Computed values

Within PET-OMat-S (machine-learned potential), a 2D form of TaSSe (remark: without LO-TO splitting) is found to have a highest phonon wavenumber at q = 0 (without LO–TO splitting) of 356 cm^-1.
Within PET-OMat-S (machine-learned potential), FeCo3Ni2 [Amm2] (remark: without LO-TO splitting) is found to have a highest phonon wavenumber at q = 0 (without LO–TO splitting) of 290 cm^-1.
tetragonal CHN [I4mm, tetragonal] was studied in r2SCAN+D3(BJ) (remark: without LO-TO splitting), where its highest phonon wavenumber at q = 0 (without LO–TO splitting) equals 3204 cm^-1.
Within PET-OMAD-S (machine-learned potential), Ga3B3P2Sb4 [Cm, monoclinic] (remark: without LO-TO splitting) is found to have a highest phonon wavenumber at q = 0 (without LO–TO splitting) of 656 cm^-1.